Formula	Space group	Case	Method	Remark	Result
N adatom on clean Au(111)	-	θ = 0.86 nm⁻²	r2SCAN+rVV10	the real surface's reconstruction is left out	deformation energy of the surface 0.23 eV; interaction energy of the deformed adsorbate and surface -2.59 eV; nonlocal dispersion term of the adsorption energy -0.15 eV; zero-point energy change on adsorption 0.08 eV; highest harmonic wavenumber of the adsorbate 438 cm-1
an O vacancy near the interface of amorphous Al2O3 on ZnO(11-20)	-	0.8 Å into the amorphous Al2O3 from interface 2, at a site bonded to 2 Al + 1 Zn	HISS	one site in one model; one charge is only metastable; includes a wider rearrangement of the stack; not converged with the cell's size; a lower structure may be missing; the same calculation in HSE06 missed its lab check	transition level above valence band of ZnO (+2/+1) 4.58 eV; transition level above valence band of ZnO (+2/0) 3.76 eV
B$_4$C	Cm	interstitial Li atom (Li$_\text{i}$)	HSE06 hybrid DFT	-	distance from the Li atom to its nearest neighbour, C (charge +1) 1.96 Å
interstitial O near the SiO$_2$/Al$_{0.25}$Ga$_{0.75}$N interfaces on both polar faces	-	0.3 Å into the amorphous SiO2 from interface 2, the N face, (000-1), of Al0.25Ga0.75N against SiO2, bonded to 1 Ga + 1 O + 1 Si at charge +2, bonded to 1 Ga + 1 Si at charge -2, Fermi level at the VBM of Al0.25Ga0.75N, against O2 molecules	HSE06 hybrid DFT	one site in one model; its depth differs with its charge; not checked against measurements	formation energy (charge -1) 3.64 eV
thermal ALD of Ni2Al3 on Al-terminated Ni2Al3(10-11) from Ni(iPr-dad)2, then Al(CH3)2Cl, then H2	-	doses: 10 Pa for 2 s then 100 Pa for 10 s then 100 Pa for 10 s, with 5 s purges, iPr-dad: 1,4-diisopropyl-1,4-diazabutadiene	a mean-field microkinetic model on r2SCAN+rVV10//rev-vdW-DF2 (worse than guessing on published processes)	this model missed its lab check; the precursor already loosens a ligand as it lands; the model has no sink for the precursor's carbon, so any that stays limits growth; saturation is unsure, as dense layers rebuild the surface; no growth of Ni2Al3, with solid AlN favoured; that may be false, as this functional puts deposition too far uphill	net Al growth per cycle (100 °C) 0.00 atoms/nm²; net Ni growth per cycle (100 °C) 0.00 atoms/nm²; net Al growth per cycle (200 °C) 0.00 atoms/nm²; net Ni growth per cycle (200 °C) 0.00 atoms/nm²
indium gallium oxide (amorphous, 2 In per 1 Ga)	-	In atom (with a share of the trapped electrons; neighbours O at 2.11, 2.13, 2.24 and 2.34 Å; nearest metal Ga at 2.64 Å; 2.55 Å from the defect) at interstitial H (charge -1; as a hydroxyl; nearest metals In at 2.5 Å, Ga at 2.6 Å, In at 2.6 Å, In at 2.7 Å and In at 3.3 Å)	r2SCAN meta-GGA	not checked against measurements; a learned potential made the glass; metals trap two of the electrons, and in HSE06 such forms are almost never as stable as charge +1; without the cell's charged background, about 0.2 eV higher per unit of positive charge; with the core hole its sign may differ	initial-state In 1s binding-energy shift (relative to its element's mean in the defect-free film) 0.01 eV; initial-state In 1s binding-energy shift (relative to the same atom without the defect) -0.15 eV
beta-Ga$_2$O$_3$	C2/m	Os dopant on a Ga site (Os$_\text{Ga}$), charge +1, spin 1, on the Ga site with 6 O at a mean 2.00 Å, about Cs symmetry, nucleus: O with 2 Ga at 1.88 Å and 1 Os at 1.96 Å, 1.96 Å from the atom with the most spin	DD-PBE0 on HSE06 geometries	-	isotropic ¹⁷O hyperfine coupling a -3.45 MHz; axial ¹⁷O hyperfine coupling b (A∥ = a + 2b) -6.19 MHz; quadrupole coupling eQVzz/h of ¹⁷O 6.20 MHz; net spin on the atom (in its Voronoi cell) 0.133 electrons
elementary step Al(N(CH₃)₂)2* + RuF₅* → Al(N(CH₃)₂)2F* + RuF₄* on RuAl(110) with mixed Al/Ru termination	-	-	harmonic transition-state theory on r2SCAN+rVV10//rev-vdW-DF2	the same calculation in rev-vdW-DF2 missed its lab check on barriers; the energy of spin polarization is rev-vdW-DF2's; a lower path, on which other bonds change too, may exist; the slab's lower magnetic state isn't used	log10 of the backward rate constant in s⁻¹ (300 °C, per site at unit coverages) -11.1
near-interfacial V_O in an amorphous SiO$_2$/InGaZnO$_4$ bilayer, both layers amorphous	-	at a depth of 5.6 Å in amorphous SiO$_2$ from interface 1, 2-fold coordinated by Si, E$_F$ = E$_{VBM}$ of a-InGaZnO$_4$, relative to molecular O$_2$	HISS	one site in one model; a lower state of another sort isn't counted; not converged with the cell's size; not checked against measurements	formation energy (charge +2) -2.45 eV
amorphous In-Ga-Zn oxide (In:Ga:Zn = 1:1:4)	-	O atom (of a hydroxyl; neighbours Zn at 2.01 Å (which has 4 O), Zn at 2.06 Å (3 O), Zn at 2.08 Å (5 O); H at 1.025 Å; 1.03 Å from the defect) at interstitial H (charge -1; as a hydroxyl; nearest metals Zn at 2.3 Å, Zn at 2.5 Å, Zn at 2.5 Å, Zn at 2.6 Å and Zn at 2.9 Å)	r2SCAN meta-GGA	such values missed their lab check; a learned potential made the glass; metals trap two of the electrons, and in HSE06 such forms are almost never as stable as charge +1; includes a lasting rearrangement of the glass	quadrupole coupling C_Q of ¹⁷O -2.62 MHz; field-gradient asymmetry η 0.45
wurtzite GaN	-	Cr dopant on a Ga site (Cr$_\text{Ga}$), charge -1, spin 2, about C3v symmetry, nucleus: Cr with 4 N at 2.02 to 2.10 Å, part of the defect and with the most spin	DD-PBE0 on HSE06 geometries	transition-metal guests' couplings missed their lab check; the orbital term is left out, and may be large	isotropic ⁵³Cr hyperfine coupling a 21.3 MHz; axial ⁵³Cr hyperfine coupling b (A∥ = a + 2b) 6.53 MHz
monoclinic HfO$_2$(001) film with Ti$_3$AlC(001) top and bottom electrodes	-	Ti atom (bonded to 1 O at 2.03 Å, 1 H at 2.06 Å, 1 C at 2.13 Å and 3 Al at 2.71 to 3.05 Å; bonded to the added H; in the electrode's outer plane) at interstitial H (1.8 Å into the monoclinic HfO2(001) from the electrode's outer plane) in a stack	r2SCAN ΔSCF	atoms' shifts narrowly missed their lab check; one small model of the interface; the stack's own moments are left out	core-level Ti 2p3/2 binding energy (from the Fermi level, calibrated to one measured line) 454.56 eV; core-level Ti 2p binding-energy shift (relative to the mean line inside the electrode without the defect) 0.39 eV
Ge(111) whose top-layer Ge atoms each carry one H	-	etch step (*Ge)GeBr3 + Br(g) → *Ge• + GeBr4(g) (Br• breaking the last Ge-Ge back bond; once the site has reacted with 2 HBr), 1.25 nm² supercell	RPBE//r2SCAN+rVV10	r2SCAN+rVV10 missed its lab check on barriers; a barrierless path may exist; its electronic state is in doubt; semilocal DFT tends to lower or remove radicals' barriers	activation barrier (from the adsorbed state) 0.49 eV; reverse barrier (from the adsorbed products) 2.29 eV; overall barrier (largest rise from any state to a later one, desorption included) 0.49 eV
bare 4H-SiC(11$\bar{2}$0)	-	Cl atom (in C2H6ClSi; bonded to Si, and to Si of the surface) of reacted SiMe3Cl (split into C2H6ClSi (on C and Si) and CH3 (on Si)), θ = 0.93 nm⁻²	HSE06 ΔSCF on r2SCAN+rVV10 geometries	not checked against measurements; other products may be lower	core-level Cl 2p3/2 binding-energy shift (relative to Cl bonded to Si in gaseous SiMe3Cl) 0.53 eV
a P vacancy with added H near the interface of pseudomorphic In0.5Ga0.5As on InP(001)	-	2.3 Å into the InP from interface 1	r2SCAN meta-GGA	one site in one model; not checked against measurements	binding energy (positive if bound) relative to interstitial H 7.0 Å into the InP (Fermi level at the VBM of In0.5Ga0.5As) 0.67 eV; binding energy (positive if bound) relative to interstitial H 7.0 Å into the InP (Fermi level at mid-gap of In0.5Ga0.5As) 0.82 eV; binding energy (positive if bound) relative to interstitial H 7.0 Å into the InP (Fermi level at the CBM of In0.5Ga0.5As) 1.00 eV
4-atom Al cluster on TiN(111) terminated by a complete NH layer at the positions of the next N layer	-	-	r2SCAN+rVV10	an idealized termination; this method missed its lab check; reactions weren't searched for, so a lower one may exist	energy of a form that breaks surface bonds, relative to the lowest intact form -1.70 eV